First-principles data

Within PBEsol, FeIr3Sn4 (R3) (+0.8% biaxial strain in the (0001) plane) (remark: not the ground state) is found to have a total DOS at the Fermi energy of 0.657 states/eV per atom, a spin polarization ratio near the Fermi energy of -67.28 %, a maximum site-projected spin moment of 1.696 μB, an elastic strain energy of 0.729 meV/atom and an average in-plane normal stress (+ tensile, − compressive) of 0.714 GPa. Within PBEsol, SrZr3O6 (P4/mmm) is found to have a total DOS at the Fermi energy of 0.575 states/eV per atom. Within TPSS, Ag3Cu2GaNi2 (#47) is found to have a total DOS at the Fermi energy of 0.306 states/eV per atom. Within PBEsol, Al2CNTi4 (#164) (10 GPa) is found to have a total DOS at the Fermi energy of 0.457 states/eV per atom.